{"compound": "m-ZrO2", "system": "Mo_Zr, global-minimum configuration found for each charge state", "method": "DFT (r2SCAN)", "remark": "the supercell may bias an open shell's anisotropy; not checked against measurements", "slope of the formation energy with tensile biaxial strain in the (001) plane (charge +1, Fermi level at the valence band top) [meV/%]": 122, "slope of the formation energy with tensile strain under uniaxial stress along [100] (charge +1, Fermi level at the valence band top) [meV/%]": 63}
{"compound": "β-Si3N4", "space_group": "#176", "system": "Ag_i, charge 0, spin 1/2, about C3h symmetry, nucleus: N with 3 Si at 1.74 to 1.75 Å, 2.86 Å from the atom with the most spin, mean of 6 alike", "method": "PBEsol on HSE06 geometries", "isotropic ¹⁴N hyperfine coupling a [MHz]": 7.63, "axial ¹⁴N hyperfine coupling b (A∥ = a + 2b) [MHz]": 1.18, "quadrupole coupling eQVzz/h of ¹⁴N [MHz]": -2.12, "net spin on the atom (in its Voronoi cell) [electrons]": 0.033}
{"compound": "4H-SiC", "space_group": "P63mc", "system": "Mg on Si's site next to interstitial C, 4H polytype, charge +1, spin 1/2, on the quasi-cubic site of Si, about Cs symmetry, nucleus: Si with 4 C at 1.87 to 1.88 Å, 2.52 Å from the atom with the most spin, mean of 2 alike", "method": "hybrid DFT (HSE06)", "remark": "the isotropic part lacks core polarization", "principal ²⁹Si hyperfine value (smallest in size) [MHz]": -41.6, "principal ²⁹Si hyperfine value (middle in size) [MHz]": -42.2, "principal ²⁹Si hyperfine value (largest in size) [MHz]": -47.7}
{"compound": "aluminum (110) (clean starting surface, added oxygen coverage 2.2 nm⁻²)", "system": "recoil ejection of Al from the surface, surface-normal outward recoil, Al with 6 Al-Al / 2 Al-O bonds to the surface, 1.29 Å below the topmost atom, lateral cell 0.90 nm², 0 K", "method": "DFT (r2SCAN)", "remark": "this method missed its lab check on differences between elements' cohesive energies", "frozen-atom removal energy (to take neutral Al far away with every atom frozen) [eV]": 5.37}
{"compound": "TiSi2", "space_group": "#70", "system": "Os dissolved, rich limits from the elemental reference phases or the onset of spontaneous vacancy formation, neglecting secondary compound phases", "method": "DFT (r2SCAN)", "remark": "not checked against measurements", "equilibrium activation energy of diffusion as an interstitial, from its most stable site (Ti-rich) [eV]": 2.50, "equilibrium activation energy of diffusion as an interstitial, from its most stable site (Si-rich) [eV]": 4.04}
{"compound": "bond scission in RuF5* yielding RuF4* + F* on Al-terminated RuAl(100) after adsorption of an additional 14.9 Al atoms nm⁻²", "system": "in-plane cell area 1.07 nm²", "method": "rev-vdW-DF2", "remark": "the surface itself rearranges; the layer is metastable; further bonds break past the saddle", "Ru-F distance in the transition state (breaking bond) [Å]": 2.33, "magnitude of the transition state's imaginary frequency (rigid slab) [cm-1]": 142, "net Bader charge on the adsorbate in the transition state [e]": -3.87}
{"compound": "H2 on Ru(10-15) with 1.2 p-cymene nm⁻² preadsorbed", "system": "1.69 nm² cell, cymene: p-cymene", "method": "rev-vdW-DF2", "remark": "an adsorbed state may be short-lived; it may split as it lands", "shortest bond from adsorbate H to surface Ru [Å]": 1.72, "H-H bond length within the adsorbate [Å]": 0.95}
{"compound": "freestanding anatase (I41/amd) TiO2 (101) slab with 6 cation layers", "system": "p(2×1), clean surfaces, 2 Al on Ti sites plus 1 O vacancy per 39 Å², dopants one cation layer below the surface", "method": "LDA on r2SCAN+rVV10 geometries", "remark": "the same calculation in r2SCAN+rVV10 missed its lab check", "segregation energy from the film's middle (negative if favorable) [eV per Al]": -0.069}
{"compound": "wurtzite GaN", "system": "Cd_Ga–S_N pair, charge +1, spin 1/2, about C1 symmetry, nucleus: S with 3 Ga at 2.22 to 2.24 Å and 1 Cd at 2.40 Å, part of the defect, 3.48 Å from the atom with the most spin", "method": "r2SCAN on HSE06 geometries", "remark": "the isotropic part lacks core polarization", "isotropic ³³S hyperfine coupling a [MHz]": -0.10, "axial ³³S hyperfine coupling b (A∥ = a + 2b) [MHz]": 2.01}
{"compound": "V_O–N complex near the a-HfO2/a-SiO2 interface", "system": "2.0 Å deep in a-HfO2, measured from interface 1", "method": "hybrid DFT (HSE06)", "remark": "one site in one model; the passivant doesn't stay bonded at the defect; the defect moves or rebonds away from this site", "net spin moment (charge state +5) [μB]": 0.00, "length of the N atom's shortest bond, to O (charge state +5) [Å]": 1.086, "intrinsic atomic orbital (IAO) charge of the N atom (charge state +5) [e]": 0.40}
{"compound": "Ta(CH3)3Cl2* on Si-terminated TaSi2(10-12) precovered by CH3* at 6.5 nm⁻²", "system": "in-plane cell area 1.53 nm²", "method": "rev-vdW-DF2", "remark": "the surface itself rearranges", "longest Ta-C bond length within the adsorbate [Å]": 2.15, "longest Ta-Cl bond length within the adsorbate [Å]": 2.34}
{"compound": "cubic Y2O3", "space_group": "#206", "system": "Co_Y, Y site surrounded by 6 O atoms averaging 2.28 Å away, m_tot(q = -1) = 3 μB, m_tot(q = -2) = 2 μB, q = -1 not in its ground-state configuration", "method": "HISS", "remark": "such values missed their lab check", "relaxation energy (charge -1, from the geometry of charge -2) [eV]": 1.56, "relaxation energy (charge -2, from the geometry of charge -1) [eV]": 1.59}
{"compound": "alpha-AlF3 (01-12), 6-fold coordinated site", "system": "top Al atom (originally bonded to 6 F) carrying 1 CH3 (the surface has 1 F fewer), surface area of 1.92 nm² per cell", "method": "r2SCAN+rVV10", "Bader charge of the Al atom [e]": 2.59, "total Bader charge of the ligands [e]": -0.74, "outward displacement of the Al atom [Å]": 0.11, "length of the Al atom's shortest bond to the surface [Å]": 1.86, "number of the Al atom's remaining bonds to the surface": 5}
{"compound": "densified SiO2 glass", "system": "reaction Si-O + NH3 → Si-NH2 + H-O of one molecule with one Si-O bond, one bond selected for low ETS, r = 1.64 Å, CN(attacked Si) = 4 O, CN(leaving O) = 2 Si, θ(Si–O–Si) = 122°", "method": "transition-state theory on r2SCAN+rVV10", "remark": "not checked against measurements; the glass is a bond-switching model; no tunnelling or back reaction", "log10 of the prefactor in s⁻¹ (including the zero-point term, 900 °C)": 13.2}
{"compound": "monoclinic HfO2", "space_group": "#14", "system": "Lu_Hf–Cu_i pair, charge 0, atom: O with 1 Cu at 1.89 Å, 2 Hf at 2.06 to 2.16 Å and 1 Lu at 2.22 Å, 1.9 Å from the defect", "method": "DFT (r2SCAN)", "Bader charge of O (ground state) [e]": -1.28, "change in the Bader charge of O (from the perfect crystal) [e]": 0.02}
{"compound": "H transfer to the surface (SiH4* → SiH3* + H*) on the Si-terminated (112) slab of tetragonal WSi2 with a preadsorbed O layer of 14.5 atoms nm⁻²", "system": "in-plane cell area 1.24 nm²", "method": "harmonic transition-state theory on RPBE//rev-vdW-DF2", "remark": "the surface itself rearranges; the layer has a lower arrangement that the search missed; the barrier may be too high, as the path starts above the reactants' lowest state; the layer rearranges into a higher form than its reference, and a lower one may exist; may include a further rebuilding of the surface; the reactant is unbound in this method, so this means little", "log10 of the forward rate constant in s⁻¹ (200 °C)": -14.3, "log10 of the forward rate constant in s⁻¹ (300 °C)": -9.7, "log10 of the forward rate constant in s⁻¹ (400 °C)": -6.5}